{"compound": "Hf2Te3", "space_group": "R-3", "system": "(0001) surface plane", "method": "DFT-r2SCAN", "work function φ [eV]": 3.5}
{"compound": "Sr7Nb6O21", "space_group": "R-3", "system": "interstitial F", "method": "DFT-r2SCAN", "binding energy of an extra fluorine atom to the host lattice [eV]": 3.14, "partial atomic volume of a single added F atom [Å³]": -1.2, "change in total magnetic moment of the cell on adding one F atom [Bohr magnetons]": 0.00}
{"compound": "TmFe2Al", "space_group": "Pmma", "system": "(001) surface plane", "method": "DFT-r2SCAN", "remark": "on (001), next to Al and Tm", "r2SCAN dissociative adsorption energy of H2O (adjacent fragments) [eV]": -2.68}
{"compound": "Sc3RhO6", "space_group": "R-3", "system": "(21-31) surface plane", "method": "DFT-r2SCAN", "remark": "may be polar", "surface energy [J/m2]": 1.6}
{"compound": "BaInBi", "space_group": "Pnma", "method": "HSE06 with spin-orbit coupling", "spin–orbit lowering of the HSE06 gap Eg [eV]": 0.00}
{"compound": "Ag3SbTe2S2", "space_group": "C2", "method": "r2SCAN+rVV10", "E_f [eV/atom]": -0.1}
{"compound": "MgZn3Se4", "space_group": "I-42m", "system": "substitutional Rb impurity at the Mg site", "method": "the study of a defect (r2SCAN, against HSE06's band edges, with one trapped carrier's self-interaction removed)", "ΔEf of the defect at midgap under optimal growth conditions for its formation [eV]": 2.27}
{"compound": "Zn3W2O9", "space_group": "P2_1/m", "system": "(101) surface plane", "method": "band alignment (HSE06, as a correction to r2SCAN)", "HSE06 electron injection barrier from cubic SiC [eV]": 1.53, "valence-band discontinuity ΔEv seen by holes from cubic SiC (HSE06 hybrid functional) [eV]": 1.49, "lower of the HSE06 electron and hole injection barriers from cubic SiC at the lowest-energy surface [eV]": 1.49}